{"formula": "C12H10Br2N2Zn", "sg": "P-1, #2", "xc": "r2SCAN+rVV10 shifted to the HSE06 gap", "refractive index at long wavelengths": 1.90, "electronic permittivity": 3.63, "refractive index at 589 nm": 2.02, "birefringence at long wavelengths": 0.273, "birefringence at 589 nm": 0.372, "Abbe number": 8.3}
{"formula": "NiAs-type barium oxide", "experimental value": "BaO (Fm-3m): refractive index 1.98 (at 589 nm, made by fusion), electronic permittivity 3.9 (from n squared)", "xc": "r2SCAN shifted to the HSE06 gap", "refractive index at long wavelengths": 1.99, "electronic permittivity": 3.98, "refractive index at 589 nm": 2.04, "birefringence at long wavelengths": 0.005, "birefringence at 589 nm": 0.014, "Abbe number": 27}
{"formula": "MnGeF4", "sg": "C2/c", "xc": "r2SCAN+U shifted to the HSE06 gap", "refractive index at long wavelengths": 1.68, "electronic permittivity": 2.84, "refractive index at 589 nm": 1.71, "birefringence at long wavelengths": 0.023, "birefringence at 589 nm": 0.024, "Abbe number": 35}
{"formula": "AtBr3K4", "sg": "Cmmm, #65", "xc": "r2SCAN shifted to the HSE06 gap with spin–orbit coupling", "refractive index at long wavelengths": 1.68, "electronic permittivity": 2.82, "refractive index at 589 nm": 1.72, "birefringence at long wavelengths": 0.003, "birefringence at 589 nm": 0.004, "Abbe number": 26}